Calculated properties

rhombohedral Cl2Li5N (R-3m), uniaxial strain ε = +1.5% along [1-100] by PET-MAD-S 1.6 (machine-learned potential) → volume 14 Å³ per atom
Mg2ZnO3 (P-3m1), -1% biaxial strain in the (0001) plane by rigid-ion Morse (force field) → volume 9 Å³ per atom
orthorhombic FeIr2Sn3 (Cmmm) by PBE → volume 20 Å³ per atom
NbCrC (P3m1) by PBEsol → volume 12 Å³ per atom